DFT results

[r²SCAN] La6Ga5Al (Immm): g(EF) = 0.40 per eV per atom
[r²SCAN] Cu1 Sc5 Se4 (I4/m): g(EF) = 0.30 per eV per atom
[r²SCAN] Co2 Ga1 Lu6 (Immm): g(EF) = 0.73 per eV per atom
[r²SCAN] Cs8Au5I (I-4): g(EF) = 0.84 per eV per atom
[r²SCAN] gamma′-Co3Al: g(EF) = 0.56 per eV per atom
[r²SCAN] Au4 Ca1 Sn3 Sr2 (P-4m2): g(EF) = 0.45 per eV per atom
[r²SCAN] Ti6Fe5Zn (Immm): g(EF) = 0.62 per eV per atom
[r²SCAN] Sc3Pd2Pt (P-3m1): g(EF) = 0.61 per eV per atom